Calculated properties

[HSE06 + transition-state theory with a kT/h prefactor] an O vacancy near the interface of amorphous SiO2 on amorphous InGaZnO4, 6.3 Å into the amorphous InGaZnO4 from interface 2, total charge +1, reaction: H in the O vacancy → the vacancy + H on a nearby anion (remark: one path at one site in one model; not checked against measurements): log10 of the zero-point-corrected forward rate per second (at 125 °C) = -4.2, log10 of the zero-point-corrected forward rate per second (at 400 °C) = 3.0, log10 of the zero-point-corrected reverse rate per second (at 125 °C) = 4.1, log10 of the zero-point-corrected reverse rate per second (at 400 °C) = 7.9
[r2SCAN on an unrelaxed geometry taken from a crystal] gaseous Cu(C9H15N2)2 (C9H15N2 has SMILES CCN=C(C)C=C1CCC[N-]1), from the crystal with space group C2/c, 2 formula units per primitive cell: energy of the S = 3/2 state relative to the S = 1/2 state = 254 kJ/mol